Calculated properties

According to PBEsol, polar orthorhombic (Pca21) HfO2 with La on 6.25% of the cation sites and Nb on 6.25% of the cation sites (εxx = εyy = +2% referred to the polar phase's (001) plane, this phase's own lowest-energy orientation, one SQS realization, Hf28La2Nb2O64) (remark: not checked against measurements) has a calculated electronic band gap (counting any defect levels) of 3.12 eV.